DFT results

[r²SCAN] germanium (Ge) in Fd-3m, ordered alloy formed by replacing 1 out of every 16 Ge atoms with P, F-43m Ge15P cell, zero net charge, (111)[11-2] shear deformation with all other strains free to relax: strain perpendicular to the slip plane at a shear strain of 42% = -0.7 %, strain perpendicular to the slip plane at a shear strain of 45.5% = -1.1 %